At the DD-r²SCANH with spin-orbit coupling level, Cu3ScSe3 (R-3) shows a minimum direct energy gap less the fundamental gap with the dielectric-dependent hybrid DD-r²SCANH of 0.11 eV.

At the DD-r²SCANH with spin-orbit coupling level, Cs2CaScBr6 (P-6m2) shows a minimum direct energy gap less the fundamental gap with the dielectric-dependent hybrid DD-r²SCANH of 0.24 eV.